{"compound": "bilayer Ruddlesden-Popper Mo2Sr3O7", "system": "+1% biaxial strain in the (001) plane", "method": "PBE", "remark": "doubtful", "strain energy [meV/atom]": 1.915}